Simulation summary

formula & symmetry & system & method & remark & electron work function [eV] \\
\hline
monoclinic LiAg$_{3}$Ru$_{2}$O$_{6}$ & C2/m & (010)-oriented surface, slab thickness = 13.3 Å & GGA-PBEsol & doubtful: the cell isn't fully relaxed & 4.99 \\
Cu5Sn & Cmmm & (100) surface, 7.6 Å film & HSE & - & 4.36 \\
Mg2LaAs2 & - & (10-11) film, about 10 Å thick (on the ordered crystal's own axes), with P for the outermost As & vdW-DF & - & 3.99 \\
tetragonal CaZn$_{4}$Al$_{2}$ & I4/mmm & (101)-oriented surface, slab thickness = 12.3 Å & vdW-DF3-opt2 & - & 4.56 \\
tetragonal Hf$_{2}$Si & I4/mcm & (100)-oriented surface, slab thickness = 9.8 Å & HSE & - & 2.80 \\
ScHfZn$_{2}$ & - & (110) slab, film thickness ~9 Å & HSE & - & 4.06 \\
monoclinic Sc$_{3}$PTe & P2$_{1}$/m & (010)-oriented surface, slab thickness = 5.8 Å & HISS+SOC & - & 3.22 \\
CaYAuSn & F-43m & (110) surface, 12.9 Å film & optB88-vdW & - & 3.65 \\
tetragonal MgSc$_{3}$Fe$_{2}$ & P4/mmm & (110)-oriented surface, slab thickness = 6.6 Å & HSE & - & 3.73 \\
CaScCu2Ge2 & P-3m1 & (11-20) surface, 8.4 Å film & r²SCAN & - & 3.93 \\
tetragonal FePt$_{3}$ & I4/mmm & (100)-oriented surface, slab thickness = 3.9 Å & N12 & - & 4.97 \\
Y2AgSe & Cmcm & (001) surface, 6.2 Å film & HISS & - & 2.97 \\